Relaxed structures from a DFT study of Pd on B's site in Al7BN8 (Cm)

They can include metastable forms and reference structures, such as a clean host or a free molecule. Learned potentials proposed many of the starting structures, and made any amorphous part.

A periodic cell (Al42B5N48Pd, charge -1), relaxed in r2SCAN with forces of up to 0.12 eV/Å left:
96
Lattice="9.7657 0 0.0055 4.8829 -9.1373 0.0027 -0.0177 0 -10.5579" pbc="T T T"
Al 4.996 -6.075 -10.539
N 12.893 -6.089 -10.529
Al 9.878 -3.063 -10.535
N 8.009 -3.049 -10.531
N 3.121 0 -10.537
Al 5.003 0.001 -10.545
Al 7.361 -7.583 -9.715
N 10.418 -7.595 -9.68
Al 12.273 -7.592 -9.664
Al 2.477 -1.555 -9.719
N 5.532 -1.542 -9.684
Al 7.387 -1.545 -9.667
N 5.474 -7.629 -9.646
Al 2.48 -4.608 -9.627
N 10.357 -4.602 -9.616
N 5.475 -4.535 -9.619
Al 7.363 -4.53 -9.624
N 10.356 -1.508 -9.642
N 8.061 -7.204 -8.089
N 3.176 -1.934 -8.092
Al 4.916 -7.587 -7.867
Al 9.856 -7.52 -7.92
Al 4.972 -1.618 -7.923
Al 9.797 -1.551 -7.863
N 12.748 -7.521 -7.796
N 3.017 -4.805 -7.775
Al 4.921 -4.579 -7.845
Al 9.804 -4.559 -7.841
N 7.899 -4.334 -7.772
N 7.861 -1.619 -7.799
Pd 2.721 -0.004 -7.084
N 5.527 -6.087 -6.989
N 10.605 -6.075 -6.991
B 12.217 -6.102 -6.993
Al 7.367 -5.976 -6.982
Al 2.482 -3.163 -6.986
N 5.72 -3.061 -6.994
N 10.408 -3.05 -6.985
B 7.332 -3.037 -6.997
N 0.638 0.001 -7.024
N 5.316 -0.001 -6.999
Al 7.299 -0.001 -6.972
N 12.758 -6.102 -5.384
N 7.874 -3.037 -5.386
Al 4.878 -6.091 -5.272
Al 9.888 -6.095 -5.251
N 3.123 -3.056 -5.251
Al 5.005 -3.042 -5.253
Al 9.76 -3.047 -5.268
N 7.974 -0.001 -5.253
N 8.006 -6.081 -5.247
Al 0.113 0.001 -5.236
Al 4.867 0.001 -5.151
N 3.077 0.001 -4.823
Al 2.497 -4.558 -4.366
N 5.5 -4.592 -4.359
Al 7.379 -4.58 -4.362
N 10.383 -4.546 -4.355
Al 7.391 -1.503 -4.35
N 5.474 -7.579 -4.339
N 10.415 -7.608 -4.334
Al 12.275 -7.636 -4.347
Al 7.363 -7.535 -4.268
Al 2.478 -1.602 -4.272
N 10.357 -1.558 -4.337
N 5.531 -1.528 -4.337
Al 4.953 -7.619 -2.561
Al 9.834 -7.585 -2.57
Al 4.955 -4.562 -2.583
Al 9.837 -4.575 -2.579
Al 4.95 -1.551 -2.572
Al 9.837 -1.518 -2.559
N 12.808 -7.749 -2.503
N 7.919 -7.419 -2.453
N 7.926 -4.663 -2.536
N 3.045 -4.476 -2.54
N 3.034 -1.721 -2.457
N 7.926 -1.391 -2.505
N 10.583 -9.136 -1.746
N 5.7 -6.079 -1.734
B 7.357 -6.068 -1.705
N 10.433 -6.078 -1.708
Al 12.27 -6.095 -1.694
B 2.474 -3.072 -1.709
N 5.548 -3.058 -1.711
N 10.582 -3.057 -1.73
Al 7.385 -3.044 -1.696
N 0.678 0.001 -1.724
Al 2.521 -0.001 -1.726
B 7.346 -0.002 -1.722
N 7.857 -6.037 -0.177
N 2.974 -3.102 -0.18
N 7.893 -0.001 -0.136
Al 9.757 -6.092 0.004
Al 4.873 -3.046 0.001
Al 0.019 0 -0.006

A periodic cell (Al42B5N48Pd, charge -1, atomic moments summing to 1.7 μB), relaxed in r2SCAN with forces of up to 0.16 eV/Å left:
96
Lattice="9.7657 0 0.0055 4.8829 -9.1373 0.0027 -0.0177 0 -10.5579" pbc="T T T"
Al 4.888 -9.136 -10.544
Al 9.886 -9.136 -10.536
Al 5 -6.078 -10.536
N 12.896 -6.088 -10.532
Al 9.883 -3.059 -10.535
N 8.015 -3.05 -10.535
N 3.116 -0.002 -10.515
Al 7.371 -7.576 -9.695
N 10.409 -7.591 -9.677
Al 12.264 -7.588 -9.664
Al 2.486 -1.573 -9.715
N 5.534 -1.542 -9.687
Al 7.385 -1.549 -9.667
N 5.485 -7.624 -9.631
Al 2.486 -4.609 -9.63
N 10.365 -4.6 -9.619
N 5.478 -4.535 -9.623
Al 7.364 -4.524 -9.626
N 10.367 -1.512 -9.632
N 3.205 -1.915 -8.077
N 8.073 -7.279 -8.025
Al 4.875 -7.579 -7.862
Al 9.891 -7.555 -7.893
Al 5.007 -1.595 -7.907
Al 9.759 -1.56 -7.861
N 12.73 -7.493 -7.807
N 3.019 -4.8 -7.78
Al 4.924 -4.575 -7.846
Al 9.811 -4.564 -7.842
N 7.904 -4.356 -7.778
N 7.85 -1.655 -7.81
Pd 2.61 -0.029 -7.096
N 5.528 -6.089 -6.993
N 10.602 -6.071 -6.987
B 12.21 -6.099 -7
Al 7.37 -5.988 -6.98
Al 2.489 -3.162 -6.996
N 5.724 -3.071 -6.99
B 7.329 -3.046 -7.005
N 10.414 -3.05 -6.991
N 0.434 0 -7.02
N 5.456 -0.007 -7
Al 7.364 -0.006 -6.974
N 12.758 -6.1 -5.381
N 7.877 -3.033 -5.383
Al 4.881 -6.097 -5.274
N 3.122 -3.049 -5.256
Al 5.004 -3.044 -5.254
Al 9.766 -3.035 -5.271
Al 4.942 -9.133 -5.231
Al 9.798 -9.133 -5.199
N 12.827 -9.136 -5.215
N 8.004 -6.077 -5.244
Al 9.885 -6.088 -5.25
N 7.971 -9.122 -4.962
Al 2.496 -4.552 -4.372
N 5.498 -4.594 -4.358
Al 7.378 -4.578 -4.364
N 10.381 -4.537 -4.356
N 5.48 -7.588 -4.337
N 10.403 -7.603 -4.33
Al 12.261 -7.628 -4.339
Al 7.367 -7.541 -4.287
Al 2.487 -1.581 -4.295
N 5.518 -1.527 -4.334
Al 7.378 -1.505 -4.341
N 10.367 -1.54 -4.339
Al 4.956 -7.619 -2.558
Al 9.838 -7.587 -2.567
Al 4.956 -4.56 -2.583
Al 9.838 -4.573 -2.582
Al 4.955 -1.545 -2.569
Al 9.843 -1.514 -2.559
N 12.81 -7.745 -2.498
N 7.921 -7.441 -2.461
N 7.926 -4.669 -2.534
N 3.044 -4.468 -2.544
N 3.038 -1.69 -2.47
N 7.931 -1.392 -2.5
N 5.557 -9.135 -1.709
Al 7.397 -9.135 -1.699
N 10.585 -9.134 -1.74
N 5.705 -6.079 -1.732
B 7.357 -6.074 -1.706
N 10.434 -6.076 -1.709
Al 12.273 -6.09 -1.696
B 2.474 -3.067 -1.717
N 5.551 -3.056 -1.712
N 10.586 -3.054 -1.733
Al 7.389 -3.045 -1.696
B 7.35 0.001 -1.715
N 7.863 -6.042 -0.165
N 2.979 -3.099 -0.188
N 7.897 0.001 -0.129
Al 9.764 -6.09 0.005
Al 4.878 -3.043 0.003

A periodic cell (Al42B5N48Pd, charge +1, atomic moments summing to 1.6 μB), relaxed in r2SCAN with forces of up to 0.10 eV/Å left:
96
Lattice="9.7657 0 0.0055 4.8829 -9.1373 0.0027 -0.0177 0 -10.5579" pbc="T T T"
Al 4.996 -6.076 -10.543
N 12.897 -6.095 -10.536
Al 9.878 -3.061 -10.54
N 8.013 -3.044 -10.539
N 3.12 -0.001 -10.517
Al 5.005 0.001 -10.545
Al 7.349 -7.585 -9.743
N 10.401 -7.587 -9.674
Al 12.264 -7.593 -9.677
Al 2.465 -1.555 -9.747
N 5.516 -1.55 -9.678
Al 7.38 -1.546 -9.681
N 5.477 -7.632 -9.638
Al 2.481 -4.622 -9.646
N 10.366 -4.597 -9.62
N 5.482 -4.539 -9.624
Al 7.364 -4.518 -9.643
N 10.359 -1.505 -9.635
N 8.034 -7.357 -8.015
N 3.148 -1.781 -8.018
Al 4.891 -7.567 -7.879
Al 9.909 -7.532 -7.91
Al 4.937 -4.59 -7.854
Al 9.819 -4.549 -7.851
Al 5.024 -1.604 -7.913
Al 9.771 -1.571 -7.876
N 12.743 -7.513 -7.802
N 3.028 -4.77 -7.794
N 7.911 -4.37 -7.791
N 7.852 -1.63 -7.804
N 5.531 -6.098 -6.991
N 10.6 -6.065 -6.993
B 12.214 -6.082 -6.984
Al 7.361 -5.971 -6.971
Al 2.476 -3.166 -6.974
N 5.715 -3.071 -6.998
B 7.33 -3.05 -6.989
N 10.412 -3.04 -6.988
N 0.63 -0.001 -7.009
Pd 2.677 0 -7.027
N 5.353 0 -6.993
Al 7.319 -0.001 -6.976
N 12.749 -6.095 -5.394
N 7.866 -3.043 -5.397
Al 4.873 -6.091 -5.271
N 8.006 -6.095 -5.252
N 3.124 -3.044 -5.255
Al 9.756 -3.046 -5.267
N 7.963 0 -5.253
Al 4.958 -9.136 -5.2
Al 9.89 -6.087 -5.246
Al 5.007 -3.051 -5.248
Al 4.93 0 -5.162
N 3.062 0.001 -4.975
Al 2.495 -4.551 -4.363
N 5.498 -4.599 -4.359
Al 7.377 -4.586 -4.36
N 10.381 -4.539 -4.357
N 5.478 -7.585 -4.34
N 10.403 -7.61 -4.333
Al 12.27 -7.629 -4.343
Al 7.351 -7.517 -4.257
Al 2.468 -1.62 -4.263
N 10.36 -1.551 -4.337
N 5.52 -1.527 -4.336
Al 7.387 -1.509 -4.346
Al 4.949 -7.621 -2.556
Al 9.848 -7.589 -2.559
Al 4.959 -4.562 -2.582
Al 9.84 -4.575 -2.579
Al 4.964 -1.548 -2.561
Al 9.834 -1.515 -2.553
N 12.807 -7.745 -2.507
N 7.93 -7.454 -2.461
N 7.926 -4.684 -2.531
N 3.043 -4.455 -2.533
N 3.047 -1.681 -2.47
N 7.926 -1.395 -2.51
N 5.711 -6.084 -1.734
B 7.349 -6.064 -1.711
N 10.436 -6.077 -1.713
Al 12.272 -6.091 -1.7
B 2.466 -3.082 -1.712
N 5.554 -3.059 -1.715
N 10.593 -3.052 -1.731
Al 7.389 -3.049 -1.704
N 0.676 0.001 -1.715
Al 2.515 -0.001 -1.703
N 5.706 0.001 -1.743
B 7.345 -0.001 -1.725
N 7.87 -6.045 -0.153
N 2.985 -3.096 -0.16
N 7.883 -0.001 -0.135
Al 9.771 -6.081 -0.007
Al 4.886 -3.057 -0.01
Al 0.007 0 -0.005

A periodic cell (Al42B5N48Pd, charge +3), relaxed in r2SCAN:
96
Lattice="9.7657 0 0.0055 4.8829 -9.1373 0.0027 -0.0177 0 -10.5579" pbc="T T T"
Al 4.992 -6.075 -10.554
N 12.893 -6.094 -10.545
Al 9.875 -3.06 -10.549
N 8.012 -3.044 -10.549
N 3.122 -0.001 -10.53
Al 7.334 -7.596 -9.778
Al 2.452 -1.541 -9.775
N 10.389 -7.584 -9.679
Al 12.261 -7.593 -9.694
Al 2.475 -4.626 -9.658
Al 7.359 -4.516 -9.658
N 5.501 -1.551 -9.679
Al 7.374 -1.55 -9.696
N 5.476 -7.633 -9.644
N 10.364 -4.595 -9.631
N 5.483 -4.541 -9.635
N 10.359 -1.501 -9.638
N 8.034 -7.444 -7.984
N 3.149 -1.68 -7.97
Al 4.872 -7.543 -7.901
Al 9.96 -7.537 -7.907
Al 4.941 -4.586 -7.869
Al 9.825 -4.546 -7.865
Al 5.076 -1.59 -7.906
Al 9.755 -1.587 -7.895
N 12.737 -7.5 -7.81
N 3.033 -4.745 -7.81
N 7.915 -4.39 -7.808
N 7.847 -1.638 -7.812
N 5.53 -9.135 -7.01
Pd 7.546 -9.124 -7.031
N 10.278 -9.132 -6.997
N 5.527 -6.098 -7.001
N 10.599 -6.055 -6.997
B 12.208 -6.076 -6.976
Al 7.347 -5.965 -6.963
Al 2.465 -3.169 -6.96
N 5.712 -3.079 -7.001
B 7.328 -3.058 -6.982
N 10.411 -3.034 -6.996
Al 7.338 0.001 -6.985
N 12.743 -6.092 -5.406
N 7.857 -3.049 -5.411
Al 4.869 -6.09 -5.278
N 8.006 -6.099 -5.26
N 3.124 -3.046 -5.259
Al 9.75 -3.047 -5.274
N 7.964 -0.001 -5.261
Al 4.944 -9.136 -5.182
Al 9.888 -6.081 -5.249
Al 5.005 -3.058 -5.249
Al 4.977 -0.001 -5.184
N 3.06 -0.009 -5.091
Al 2.487 -4.554 -4.365
N 5.493 -4.603 -4.364
Al 7.369 -4.589 -4.362
N 10.373 -4.535 -4.362
Al 7.385 -1.512 -4.351
N 5.478 -7.586 -4.347
N 10.394 -7.611 -4.344
Al 12.267 -7.627 -4.35
Al 7.336 -7.498 -4.266
Al 2.449 -1.648 -4.269
N 10.358 -1.551 -4.345
N 5.514 -1.528 -4.348
Al 4.943 -7.623 -2.559
Al 9.853 -7.595 -2.565
Al 4.953 -4.557 -2.587
Al 9.834 -4.579 -2.585
Al 4.97 -1.543 -2.568
Al 9.826 -1.514 -2.555
N 12.803 -7.744 -2.519
N 7.934 -7.476 -2.483
N 7.918 -4.695 -2.53
N 3.033 -4.443 -2.53
N 3.049 -1.664 -2.489
N 7.921 -1.395 -2.521
N 5.709 0.001 -1.753
N 5.711 -6.084 -1.744
B 7.329 -6.053 -1.729
N 10.432 -6.079 -1.723
Al 12.266 -6.095 -1.708
B 2.443 -3.094 -1.729
N 5.549 -3.056 -1.724
N 10.593 -3.052 -1.74
Al 7.382 -3.048 -1.711
N 0.669 0.001 -1.72
Al 2.505 -0.003 -1.714
B 7.338 -0.004 -1.738
N 7.874 -6.05 -0.156
N 2.988 -3.09 -0.157
N 7.872 -0.002 -0.142
Al 9.908 -9.136 0.001
Al 9.774 -6.076 -0.018
Al 4.891 -3.061 -0.021
Al 9.763 0.001 -0.009

A periodic cell (Al42B5N48Pd, charge -3), relaxed in r2SCAN with forces of up to 0.17 eV/Å left:
96
Lattice="9.7657 0 0.0055 4.8829 -9.1373 0.0027 -0.0177 0 -10.5579" pbc="T T T"
Al 4.888 -9.135 -10.552
Al 9.892 -9.136 -10.551
Al 4.998 -6.066 -10.545
Al 9.72 -6.114 -10.536
N 12.892 -6.067 -10.538
N 8.01 -3.068 -10.542
Al 9.881 -3.069 -10.543
Al 4.835 -3.019 -10.537
N 5.468 -7.614 -9.658
N 10.432 -7.607 -9.693
Al 12.273 -7.576 -9.666
Al 7.393 -1.559 -9.667
Al 2.481 -1.505 -9.655
N 5.553 -1.527 -9.697
N 10.348 -1.52 -9.658
Al 7.366 -7.632 -9.65
Al 2.48 -4.582 -9.627
N 10.354 -4.608 -9.626
N 5.47 -4.526 -9.628
Al 7.36 -4.55 -9.625
N 8.16 -7.159 -8.108
N 3.296 -2.012 -8.134
Al 4.885 -7.57 -7.874
Al 9.9 -7.594 -7.889
Al 9.778 -1.557 -7.868
Al 5.024 -1.546 -7.894
N 12.732 -7.435 -7.828
N 3.009 -4.787 -7.78
Al 9.797 -4.586 -7.846
Al 4.911 -4.548 -7.847
N 7.894 -4.354 -7.78
N 7.854 -1.703 -7.83
Pd 2.423 -0.051 -7.294
N 5.036 -9.128 -7.017
N 5.528 -6.071 -7.002
N 10.609 -6.075 -6.992
B 12.205 -6.102 -7.044
Al 7.376 -6.014 -6.999
Al 2.492 -3.123 -7.003
N 5.731 -3.062 -6.992
N 10.411 -3.064 -7
B 7.324 -3.038 -7.044
N 5.583 -0.001 -6.991
Al 7.515 -0.001 -6.97
N 12.766 -6.105 -5.362
N 7.885 -3.033 -5.365
Al 4.881 -6.1 -5.283
N 8.006 -6.076 -5.253
Al 9.888 -6.092 -5.265
N 3.125 -3.061 -5.257
Al 5.007 -3.045 -5.266
Al 9.764 -3.036 -5.281
Al 4.943 -9.135 -5.231
Al 4.908 0 -5.239
N 7.942 0.001 -5.158
N 8.017 -9.136 -4.885
Al 2.498 -4.558 -4.378
N 5.5 -4.595 -4.361
Al 7.38 -4.579 -4.374
N 10.383 -4.541 -4.359
N 5.489 -7.585 -4.345
Al 7.381 -7.568 -4.32
N 10.405 -7.594 -4.335
Al 12.254 -7.627 -4.333
Al 2.498 -1.567 -4.327
N 5.523 -1.541 -4.337
Al 7.372 -1.509 -4.336
N 10.371 -1.549 -4.344
Al 4.957 -7.616 -2.573
Al 9.818 -7.59 -2.585
Al 4.947 -4.556 -2.588
Al 9.83 -4.578 -2.587
Al 4.934 -1.545 -2.588
Al 9.842 -1.517 -2.571
N 12.809 -7.739 -2.486
N 7.905 -7.419 -2.476
N 7.919 -4.663 -2.542
N 3.037 -4.474 -2.547
N 3.02 -1.717 -2.483
N 7.929 -1.398 -2.489
N 10.583 -9.135 -1.758
N 5.556 -9.135 -1.723
N 5.691 -6.075 -1.744
B 7.349 -6.083 -1.707
N 10.418 -6.082 -1.707
Al 12.259 -6.087 -1.693
B 2.466 -3.054 -1.712
N 5.533 -3.051 -1.708
N 10.573 -3.058 -1.743
Al 7.374 -3.049 -1.696
Al 2.518 0 -1.741
B 7.35 0 -1.72
N 7.841 -6.06 -0.182
N 2.957 -3.075 -0.191
N 12.786 -9.136 -0.131
N 3.15 0.001 -0.014

A periodic cell (Al42B5N48Pd, charge -2, atomic moments summing to 0.9 μB), relaxed in r2SCAN with forces of up to 0.13 eV/Å left:
96
Lattice="9.7657 0 0.0055 4.8829 -9.1373 0.0027 -0.0177 0 -10.5579" pbc="T T T"
Al 9.886 -9.136 -10.551
Al 4.998 -6.073 -10.545
N 12.893 -6.081 -10.537
N 8.01 -3.056 -10.54
Al 9.881 -3.063 -10.541
Al 7.366 -7.599 -9.689
N 10.421 -7.599 -9.692
Al 12.269 -7.586 -9.67
Al 7.384 -1.552 -9.672
Al 2.482 -1.539 -9.694
N 5.536 -1.537 -9.694
N 5.472 -7.622 -9.65
Al 2.481 -4.598 -9.631
N 10.356 -4.604 -9.625
N 5.473 -4.532 -9.628
Al 7.363 -4.539 -9.629
N 10.355 -1.514 -9.647
N 8.111 -7.177 -8.1
N 3.226 -1.963 -8.105
Al 4.884 -7.585 -7.87
Al 9.881 -7.553 -7.908
Al 4.917 -4.567 -7.85
Al 4.997 -1.583 -7.911
Al 9.767 -1.551 -7.866
N 12.732 -7.484 -7.813
N 3.013 -4.801 -7.782
Al 9.8 -4.57 -7.848
N 7.895 -4.337 -7.78
N 7.848 -1.654 -7.816
Pd 2.59 -0.006 -7.2
N 5.296 -9.136 -7.03
N 5.527 -6.084 -7.002
N 10.607 -6.072 -6.995
B 12.21 -6.106 -7.021
Al 7.371 -5.987 -6.995
Al 2.487 -3.151 -6.998
N 5.723 -3.064 -6.997
N 10.409 -3.053 -6.999
B 7.325 -3.033 -7.024
N 5.461 0 -7.002
Al 7.371 -0.001 -6.973
N 12.761 -6.103 -5.378
N 7.878 -3.035 -5.382
Al 4.879 -6.099 -5.282
N 8.004 -6.079 -5.253
Al 9.887 -6.092 -5.261
N 3.122 -3.057 -5.257
Al 5.004 -3.045 -5.263
Al 9.761 -3.038 -5.279
Al 0.079 0.001 -5.249
Al 4.887 0.001 -5.202
N 7.954 0 -5.217
N 3.111 0.001 -4.854
Al 2.497 -4.558 -4.376
N 5.499 -4.596 -4.365
Al 7.379 -4.58 -4.373
N 10.382 -4.541 -4.362
N 5.48 -7.585 -4.346
Al 7.371 -7.555 -4.297
N 10.411 -7.6 -4.34
Al 12.265 -7.632 -4.346
Al 2.488 -1.581 -4.3
N 10.363 -1.551 -4.345
N 5.528 -1.536 -4.342
Al 7.382 -1.506 -4.349
Al 4.955 -7.62 -2.572
Al 9.825 -7.588 -2.583
Al 4.951 -4.561 -2.59
Al 9.833 -4.575 -2.587
Al 4.941 -1.548 -2.586
Al 9.84 -1.517 -2.569
N 12.807 -7.746 -2.5
N 7.911 -7.417 -2.466
N 7.923 -4.662 -2.545
N 3.041 -4.477 -2.549
N 3.027 -1.721 -2.47
N 7.927 -1.393 -2.502
N 10.582 -9.136 -1.756
N 5.557 -9.136 -1.723
N 5.695 -6.078 -1.743
B 7.354 -6.075 -1.711
N 10.426 -6.08 -1.713
Al 12.265 -6.092 -1.699
B 2.471 -3.064 -1.715
N 5.542 -3.055 -1.715
N 10.578 -3.057 -1.739
Al 7.381 -3.046 -1.701
Al 2.519 0 -1.737
B 7.347 -0.001 -1.726
N 7.85 -6.046 -0.185
N 2.967 -3.092 -0.189
N 7.897 -0.001 -0.136
Al 9.748 -6.1 0.006
Al 4.864 -3.037 0.004
Al 0.022 0.001 -0.001
N 3.141 0 0.002

A periodic cell (Al42B5N48Pd, atomic moments summing to 0.8 μB), relaxed in r2SCAN with forces of up to 0.11 eV/Å left:
96
Lattice="9.7657 0 0.0055 4.8829 -9.1373 0.0027 -0.0177 0 -10.5579" pbc="T T T"
Al 4.999 -6.077 -10.542
N 12.897 -6.094 -10.534
Al 9.881 -3.061 -10.54
N 8.014 -3.045 -10.537
N 3.117 -0.001 -10.504
Al 5.005 0.001 -10.539
Al 7.359 -7.571 -9.712
N 10.407 -7.587 -9.674
Al 12.269 -7.592 -9.668
Al 2.473 -1.572 -9.725
N 5.524 -1.55 -9.681
Al 7.385 -1.546 -9.672
N 5.48 -7.628 -9.639
Al 2.484 -4.618 -9.637
N 10.364 -4.599 -9.619
N 5.48 -4.538 -9.623
Al 7.365 -4.52 -9.632
N 10.361 -1.51 -9.638
N 8.043 -7.262 -8.018
N 3.16 -1.891 -8.041
Al 4.908 -7.578 -7.87
Al 9.88 -7.516 -7.91
Al 4.996 -1.626 -7.919
Al 9.788 -1.564 -7.869
N 12.749 -7.52 -7.8
N 3.023 -4.801 -7.785
Al 4.928 -4.585 -7.85
Al 9.812 -4.555 -7.846
N 7.906 -4.343 -7.781
N 7.86 -1.624 -7.803
Pd 2.729 -0.015 -7.131
N 5.529 -6.089 -6.988
N 10.608 -6.069 -6.99
B 12.22 -6.097 -6.991
Al 7.364 -5.956 -6.969
Al 2.479 -3.185 -6.978
N 5.724 -3.069 -6.994
N 10.411 -3.05 -6.985
B 7.335 -3.044 -6.996
N 0.644 -0.004 -7.033
N 5.334 -0.004 -7.011
Al 7.314 -0.003 -6.981
N 12.757 -6.099 -5.386
N 7.873 -3.037 -5.389
Al 4.878 -6.09 -5.27
N 3.127 -3.052 -5.252
Al 5.009 -3.046 -5.251
Al 9.761 -3.045 -5.268
N 7.972 0.001 -5.258
Al 4.986 -9.135 -5.231
Al 9.785 -9.134 -5.17
N 8.01 -6.079 -5.243
Al 9.892 -6.088 -5.248
N 7.95 -9.128 -4.962
Al 2.5 -4.554 -4.362
N 5.503 -4.594 -4.358
Al 7.382 -4.579 -4.356
N 10.386 -4.54 -4.356
N 5.481 -7.584 -4.342
N 10.41 -7.612 -4.336
Al 12.275 -7.633 -4.347
Al 7.362 -7.527 -4.276
Al 2.479 -1.601 -4.286
N 5.525 -1.521 -4.339
Al 7.391 -1.503 -4.35
N 10.365 -1.549 -4.342
Al 4.956 -7.622 -2.56
Al 9.846 -7.589 -2.564
Al 4.961 -4.562 -2.583
Al 9.843 -4.574 -2.581
Al 4.962 -1.546 -2.567
Al 9.841 -1.512 -2.56
N 12.81 -7.748 -2.506
N 7.928 -7.446 -2.461
N 7.931 -4.673 -2.531
N 3.049 -4.465 -2.537
N 3.043 -1.688 -2.47
N 7.929 -1.39 -2.509
N 5.562 -9.136 -1.711
N 10.587 -9.135 -1.739
N 5.709 -6.083 -1.735
B 7.357 -6.069 -1.706
N 10.438 -6.077 -1.713
Al 12.275 -6.092 -1.699
B 2.473 -3.07 -1.715
N 5.555 -3.057 -1.716
N 10.591 -3.051 -1.734
Al 7.392 -3.045 -1.701
Al 2.519 0.001 -1.698
B 7.35 -0.001 -1.722
N 7.868 -6.041 -0.163
N 2.984 -3.1 -0.175
N 7.889 -0.001 -0.134
Al 9.769 -6.084 -0.005
Al 4.884 -3.053 -0.009
Al 0.016 0 0

A periodic cell (Al42B5N48Pd, atomic moments summing to 2.4 μB), relaxed in r2SCAN with forces of up to 0.14 eV/Å left:
96
Lattice="9.7657 0 0.0055 4.8829 -9.1373 0.0027 -0.0177 0 -10.5579" pbc="T T T"
Al 0 -0.001 -10.554
Al 5.002 -6.079 -10.541
N 12.9 -6.092 -10.536
Al 9.885 -3.059 -10.538
N 8.017 -3.047 -10.538
N 3.119 -0.001 -10.518
Al 5.004 0 -10.543
Al 7.365 -7.585 -9.718
N 10.403 -7.589 -9.678
Al 12.259 -7.589 -9.675
Al 2.483 -1.555 -9.72
N 5.518 -1.548 -9.681
Al 7.375 -1.55 -9.677
N 5.484 -7.629 -9.632
Al 2.484 -4.618 -9.642
N 10.367 -4.598 -9.622
N 5.485 -4.54 -9.625
Al 7.367 -4.522 -9.639
N 10.368 -1.508 -9.628
N 8.063 -7.363 -8.009
N 3.18 -1.774 -8.01
Al 4.858 -7.568 -7.875
Al 9.919 -7.561 -7.894
Al 4.94 -4.584 -7.851
Al 5.036 -1.575 -7.896
Al 9.739 -1.569 -7.872
N 12.726 -7.482 -7.812
N 3.03 -4.766 -7.794
Al 9.823 -4.553 -7.847
N 7.914 -4.373 -7.791
N 7.84 -1.657 -7.814
Pd 7.429 -9.135 -7.035
N 5.536 -6.101 -6.996
N 10.599 -6.063 -6.992
B 12.209 -6.085 -6.998
Al 7.374 -5.99 -6.983
Al 2.49 -3.148 -6.986
N 5.714 -3.073 -6.995
B 7.325 -3.053 -7.001
N 10.418 -3.036 -6.993
N 0.425 0 -7.016
N 5.467 0.001 -6.992
Al 7.366 -0.001 -6.976
N 12.756 -6.098 -5.391
N 7.873 -3.041 -5.393
Al 4.881 -6.098 -5.274
N 8.004 -6.092 -5.251
Al 5.005 -3.051 -5.251
N 3.122 -3.046 -5.255
Al 9.763 -3.038 -5.271
Al 9.887 -6.087 -5.249
Al 0.038 0.001 -5.213
Al 4.94 0 -5.199
N 7.937 0 -5.222
N 3.091 0 -4.987
Al 2.496 -4.552 -4.369
N 5.499 -4.6 -4.359
Al 7.379 -4.586 -4.365
N 10.381 -4.537 -4.357
N 5.486 -7.594 -4.343
N 10.4 -7.605 -4.332
Al 12.26 -7.627 -4.338
Al 7.368 -7.538 -4.272
Al 2.484 -1.6 -4.277
N 5.517 -1.532 -4.334
Al 7.377 -1.511 -4.341
N 10.368 -1.542 -4.34
Al 4.955 -7.622 -2.561
Al 9.845 -7.59 -2.564
Al 4.96 -4.563 -2.583
Al 9.842 -4.574 -2.58
Al 4.961 -1.548 -2.566
Al 9.839 -1.516 -2.558
N 12.81 -7.743 -2.501
N 7.928 -7.453 -2.461
N 7.928 -4.681 -2.534
N 3.046 -4.459 -2.537
N 3.044 -1.686 -2.467
N 7.929 -1.397 -2.504
N 5.71 -6.085 -1.734
B 7.354 -6.072 -1.708
N 10.437 -6.077 -1.711
Al 12.274 -6.089 -1.699
B 2.471 -3.068 -1.712
N 5.554 -3.059 -1.713
Al 7.391 -3.05 -1.701
N 10.593 -3.052 -1.731
N 0.675 0 -1.714
Al 2.514 -0.002 -1.7
N 5.706 0.001 -1.743
B 7.35 -0.002 -1.721
N 7.869 -6.047 -0.157
N 2.985 -3.093 -0.161
N 7.892 -0.002 -0.131
Al 9.77 -6.085 -0.001
Al 4.885 -3.053 -0.004
